HfSiO4 (hafnium silicate) (space group #65), (010) surface, 13.1 Å slab
functional: MS2
remark: doubtful: it includes the strain energy of another functional's geometry
surface energy σ: 1.36 J/m²

RuPtGeSi (space group #4)
functional: PBEsol
remark: doubtful: it includes the strain energy of another functional's geometry
heat of formation: -0.46 eV per atom

ZnSiBi2 (11-20) surface (space group #160), 4.5 Å slab
functional: PBE
avg. NN distance r_NN: 2.640 Å
distance between the top and bottom atomic planes of the slab: 3.367 Å
minimum interatomic distance: 2.603 Å

3R-Nb2CS2, Ta_{Nb} center, dopant: Ta, 25%
functional: PBE+D3(BJ)
unit-cell parameter a: 3.253 Å
lattice parameter c: 25.05 Å
average bond length at the dopant site (6 nearest neighbors): 2.348 Å
change in average atomic volume: 0.435 %

Ge3Si3N8 (space group Cc), neutral N vacancy (site 4 of 8), 28-atom cell, from the pure elements
functional: LDA
remark: doubtful: it includes the strain energy of another functional's geometry
energy of formation: 5.10 eV

Pd2Ni5 (space group C2/m)
functional: MEAM (force field)
lowest optical-branch frequency at the BZ center (negative for an imaginary mode): 109.8 cm-1

CoNiAl5 (space group Cm), (010) surface, 4.2 Å film
functional: r²SCAN
remark: doubtful: it includes the strain energy of another functional's geometry
surface energy σ: 1.52 J/m²

LaAl6 (space group #125), Ba_{La} center, substitution level 1/4
functional: PBEsol
near-Fermi-level density of states (DOS, window half-width ≈ 0.4 eV): 0.311 states/eV per atom